First-principles data

compound  space group  theory  remark  enthalpy of mixing ΔH_mix from the P-3m1 end members Ag2Al3 and Pd2Al3 [meV per atom]
rhombohedral AgPd5Al9  #146  r2SCAN+SOC  doubtful: it includes the strain energy of another functional's geometry  -19.05